NiZnSi6N6 [Fm-3m]; HSE06; ρ 1.544 g/cc; ⟨dNN⟩ 1.635 Å; cell length a 11.74 Å; avg. 1NN shell distance (Si site) 1.547 Å
tetragonal GaPd₂SrP [I4mm]; r2SCAN; ρ 7.064 g/cc; ⟨dNN⟩ 2.633 Å; cell length a 4.333 Å; c-axis lattice parameter 10.04 Å; mean distance d_avg of the 5 nearest atoms from the Ga site 2.536 Å
Ag2CdGeTe3S [P1], P1 order with 50% unlike pairs; HSE06; ρ 5.667 g/cc; ⟨dNN⟩ 2.512 Å; cell length a 7.578 Å; lattice parameter b 7.599 Å; c-axis lattice parameter 8.745 Å
orthorhombic Pt₂NbW [Cmmm]; r2SCAN; ρ 17.61 g/cc; ⟨dNN⟩ 2.760 Å; cell length a 5.532 Å; lattice parameter b 8.239 Å; c-axis lattice parameter 2.760 Å; mean distance d_avg of the 12 nearest atoms from the Nb site 2.813 Å
WMoIr2Ni4 [Amm2]; PBEsol; ρ 14.83 g/cc; ⟨dNN⟩ 2.558 Å; cell length a 4.230 Å; lattice parameter b 5.283 Å; c-axis lattice parameter 9.006 Å; mean distance d_avg of the 12 nearest atoms from the Ni site 2.607 Å
In4SnC2Te [P-6m2]; r2SCAN; ρ 7.512 g/cc; ⟨dNN⟩ 2.591 Å; cell length a 3.600 Å; c-axis lattice parameter 14.37 Å; mean distance d_avg of the 6 nearest atoms from the Te site 3.123 Å
orthorhombic In₂O₃ [Cmcm]; r2SCAN; ρ 7.730 g/cc; ⟨dNN⟩ 2.171 Å; cell length a 3.089 Å; lattice parameter b 10.26 Å; c-axis lattice parameter 7.530 Å; mean distance d_avg of the 6 nearest atoms from the In site 2.226 Å [experiment: In2O3 (Ia-3): density 7.2 g/cm³]
monoclinic BiAgCa₂Te₄ [P2/m]; r2SCAN; ρ 5.968 g/cc; ⟨dNN⟩ 3.136 Å; cell length a 7.717 Å; lattice parameter b 4.481 Å; c-axis lattice parameter 7.748 Å; conventional unit cell angle β 109.5 degrees
cubic NbCu [Pm3̄m]; PBEsol; ρ 8.822 g/cc; ⟨dNN⟩ 2.674 Å; cell length a 3.088 Å; mean distance d_avg of the 8 nearest atoms from the Nb site 2.674 Å
Hf2ZnO [Cmcm]; r2SCAN; ρ 12.21 g/cc; ⟨dNN⟩ 2.308 Å; cell length a 3.166 Å; lattice parameter b 17.52 Å; c-axis lattice parameter 4.298 Å; avg. 1NN shell distance (Hf site) 2.284 Å
trigonal ordered Hf₀.₂₅Zr₀.₇₅P [P3m1]; r2SCAN; ρ 6.465 g/cc; ⟨dNN⟩ 2.609 Å; cell length a 3.697 Å; c-axis lattice parameter 25.01 Å
tetragonal AgRu₂Nb [P4/mmm]; r2SCAN; ρ 11.03 g/cc; ⟨dNN⟩ 2.742 Å; cell length a 4.051 Å; c-axis lattice parameter 3.695 Å; mean distance d_avg of the 12 nearest atoms from the Ag site 2.783 Å
hexagonal MnSr₃N₃ [P6₃/m], spins alternating (0001) planes; r2SCAN; ρ 4.455 g/cc; ⟨dNN⟩ 2.131 Å
monoclinic Cu₆Si₂O₇ [C2/m]; r2SCAN; ρ 5.413 g/cc; ⟨dNN⟩ 1.763 Å; cell length a 12.00 Å; lattice parameter b 8.789 Å; c-axis lattice parameter 9.914 Å; conventional unit cell angle β 104.7 degrees
orthorhombic ordered In₀.₂₅Al₀.₇₅As₀.₇₅P₀.₂₅ [Amm2]; HSE06; ρ 3.990 g/cc; ⟨dNN⟩ 2.458 Å; cell length a 4.048 Å; lattice parameter b 8.102 Å; c-axis lattice parameter 11.46 Å; mean distance d_avg of the 4 nearest atoms from the P site 2.441 Å
Nb3ReS6Se2 [Imm2]; rVV10; ρ 5.614 g/cc; ⟨dNN⟩ 2.490 Å; cell length a 3.343 Å; lattice parameter b 24.92 Å; c-axis lattice parameter 5.788 Å; mean distance d_avg of the 6 nearest atoms from the Nb site 2.534 Å
orthorhombic ordered SrHf₀.₅Zr₀.₅P₂ [Imma]; r2SCAN; ρ 5.208 g/cc; ⟨dNN⟩ 2.738 Å; cell length a 7.886 Å; lattice parameter b 11.35 Å; c-axis lattice parameter 8.106 Å
monoclinic ordered InSe₀.₂₅S₀.₇₅ [Cm]; rev-vdW-DF2; ρ 4.764 g/cc; ⟨dNN⟩ 2.563 Å; cell length a 16.61 Å; lattice parameter b 3.941 Å; c-axis lattice parameter 6.822 Å; conventional unit cell angle β 97.81 degrees
CaSbS3 [R-3]; r2SCAN+D3(BJ); ρ 3.248 g/cc; ⟨dNN⟩ 2.449 Å; cell length a 6.754 Å; c-axis lattice parameter 20.03 Å; mean distance d_avg of the 4 nearest atoms from the Sb site 2.444 Å
cubic Al₆Ba₄O₁₂S [I4̄3m]; r2SCAN; ρ 3.615 g/cc; ⟨dNN⟩ 1.976 Å; cell length a 9.507 Å; mean distance d_avg of the 4 nearest atoms from the S site 3.134 Å
hexagonal PbCuNd [P6₃/mmc]; PBEsol (remark: not the ground state; doubtful); ρ 9.684 g/cc; c-axis lattice parameter 7.763 Å
orthorhombic NaC₂N₃ [Pnma]; r2SCAN; ρ 1.821 g/cc; ⟨dNN⟩ 1.383 Å; cell length a 16.55 Å; lattice parameter b 3.734 Å; c-axis lattice parameter 5.256 Å; mean distance d_avg of the 2 nearest atoms from the Na site 2.355 Å
cubic Ni₇Nb [Fm3̄m]; PBEsol; ρ 9.363 g/cc; ⟨dNN⟩ 2.509 Å; cell length a 7.096 Å; mean distance d_avg of the 12 nearest atoms from the Nb site 2.509 Å
zinc blende CoN, +2% biaxial strain in the (110) plane; r2SCAN; ρ 6.356 g/cc; ⟨dNN⟩ 1.824 Å; shortest bond length from N to its first coordination sphere 1.824 Å; maximum distance from N to its first-shell neighbors 1.850 Å; strain perpendicular to the (110) plane -2.493 %